Simulation summary

Formula; Space group; Case; Method; Remark; ΔE_f [eV]
indium monotelluride; No. 12; neutral indium monovacancy (site 1 of 3), 36-atom cell, In-rich; optB88-vdW; doubtful: it includes the strain energy of another functional's geometry; 2.23